First-principles data

gas-phase reaction Si(OMe)3(OEt) → Si(OH)(OMe)3 + C2H4
functional: CCSD(T)//PBE0-D3(BJ)
remark: not checked against measurements
heat of reaction at 298 K (ΔH, negative if exothermic): 51.5 kJ mol⁻¹

gas-phase reaction InMe2(dmp) + H2O → InMe2(OH) + NMe2Pr, dmp: 3-dimethylaminopropyl
functional: ωB97M-V//PBE0-D3(BJ)
remark: not checked against measurements
heat of reaction at 298 K (ΔH, negative if exothermic): 0.9 kJ mol⁻¹
Gibbs free energy change of the reaction at 298 K and 1 bar: -16 kJ mol⁻¹
Gibbs free energy change of the reaction at 500 K and 1 bar: -27 kJ mol⁻¹
Gibbs free energy change of the reaction at 700 K and 1 bar: -37 kJ mol⁻¹

gas-phase reaction SbMe3 + H2O → SbMe2(OH) + CH4
functional: ωB97M(2)//PBE0-D3(BJ)
remark: not checked against measurements
heat of reaction at 298 K (ΔH, negative if exothermic): -44.9 kJ mol⁻¹

gas-phase reaction ZnBr2 + H2O → ZnBr(OH) + HBr
functional: ωB97M-V//PBE0-D3(BJ)
remark: not checked against measurements
heat of reaction at 298 K (ΔH, negative if exothermic): 102.0 kJ mol⁻¹
Gibbs free energy change of the reaction at 298 K and 1 bar: 98 kJ mol⁻¹
Gibbs free energy change of the reaction at 500 K and 1 bar: 94 kJ mol⁻¹
Gibbs free energy change of the reaction at 700 K and 1 bar: 90 kJ mol⁻¹

ligand-exchange reaction TiF4 + Al(N(CH3)2)3 → Ti(N(CH3)2)F3 + Al(N(CH3)2)2F in the gas phase
functional: PBE0-D3(BJ)//ωB97X-D3(BJ)
remark: not checked against measurements
heat of reaction ΔH at 298 K: -34.1 kJ mol⁻¹

gas-phase reaction Al(CH3CH(CH3)O)(N(CH3)2)2 → AlH(N(CH3)2)2 + CH3C(CH3)O
functional: ωB97M(2)//PBE0-D3(BJ)
remark: not checked against measurements
ΔH_rxn at 298 K: 170.4 kJ mol⁻¹

ligand redistribution TaBr5(g) + Al(CH3)2Cl(g) → TaBr4Cl(g) + Al(CH3)2Br(g)
functional: PBE0-D3(BJ)//ωB97X-D3(BJ)
remark: not checked against measurements
heat of reaction ΔH at 298 K: -1.9 kJ mol⁻¹

formation of WO2Cl and SiH3Cl from WO2Cl2 and SiH3 via gas-phase abstraction
functional: PW6B95-D3(BJ)//ωB97X-D3(BJ)
remark: the same calculation in ωB97M-V missed its lab check on transition metals' reaction enthalpies; strong spin-orbit coupling is left out
heat of reaction ΔH at 298 K: -9.1 kJ mol⁻¹